Q: What does r²SCAN give for rhombohedral Hf3TaC2N2 (R-3m)?
A: The formation energy is -1.4 eV atom⁻¹.

Q: What does r2SCAN, at 300 K with vibrations give for orthorhombic TbReCo (Cmcm)?
A: The vibrationally corrected r²SCAN volume at room temperature is 17.33 Å³/atom.

Q: What does HSE06 give for orthorhombic NiGeO4 (Cmmm)?
A: The computed band gap is 0.8 eV.

Task: estimate the the tool for HSE06 with many-body dispersion result for α-CF4 (C2/c) (scheme: MBD, parts: molecules).
Answer: dispersion-uncorrected HSE06 lattice energy -1.2 kJ mol⁻¹

Q: What does r²SCAN give for Cs2TiSnW2O8(AsO4)2 (P3)?
A: The electronic dielectric permittivity εel (r2SCAN meta-GGA) is 3.03.

Q: What does PBEsol give for orthorhombic Ti3Re6Al (Amm2)?
A: The formation energy is -0.4 eV atom⁻¹.

Task: estimate the r2SCAN+rVV10 result for the (010) facet of monoclinic PbSn2GeTe4 (Cm).
Answer: γ_surf 0.4 J/m2

Q: What does r²SCAN give for MgZn2-type ZrRu2?
A: The net magnetic moment μ is 0.0 Bohr magnetons per atom.

Task: estimate the r2SCAN+rVV10 result for KAcO2 (P21/c).
Answer: formation energy -2.7 eV atom⁻¹

Q: What does r²SCAN give for hexagonal VMoMn2Si2 (P-62m)?
A: The formation energy is -0.4 eV atom⁻¹.

Q: What does r2SCAN+rVV10 give for Er3Si5 (P-62m) (remark: 4f moments left out)?
A: The net magnetic moment μ is 0.0 Bohr magnetons per atom.

Q: What does Meep, on r2SCAN with the gap of HSE06 give for monoclinic TiNbO3N (P21/c) (gap: HSE06, wavelength: 248, period: 100, width: 30, height: 150)?
A: The WGP extinction ratio at 248 nm is 36.4 dB and the wire-grid polarizer transmittance at 248 nm is 36 %.